Calculated properties

Q: What does LAK on r²SCAN geometries give for an H atom (of a hydroxyl; nearest O at 0.974 and 1.87 Å; its O has Zn at 2.01 Å (which has 4 O), In at 2.19 Å (6 O), Zn at 2.28 Å (5 O)) at an O vacancy holding two H (charge +2; as one H on metal and a hydroxyl; the missing O was bonded to 2 Ga and 1 Zn; nearest metals Ga at 1.8 Å, Zn at 1.9 Å, Ga at 2.0 Å, Ga at 3.2 Å and Ga at 3.4 Å) in amorphous mixed oxide of indium, gallium and zinc in the atomic proportions 1:1:4 (remark: such values missed their lab check, which had only other elements; a learned potential made the glass)?
A: The ²H quadrupolar coupling constant (C_Q) is 0.260 MHz and the η (EFG) is 0.04.

Q: What does r2SCAN give for an interstitial H2 molecule in amorphous In-Ga-Zn oxide (In:Ga:Zn = 3:1:2) (mean over sites beside voids, Fermi level at the conduction band minimum, against H2 gas) (remark: a learned potential made the glass; not checked against measurements)?
A: The formation energy of the 0 charge state without dissociation of H2 is 0.13 eV.